DFT results

| compound | method | dNN(V) at the step foot [Å] | Bader charge at the foot of the step [e] | absolute Hirshfeld spin moment at the foot of the step [μB] |
|---|---|---|---|---|
| single Cu adatom at a close-packed step of V(110) | DFT (PBEsol) | 2.40 | -0.58 | 0.00 |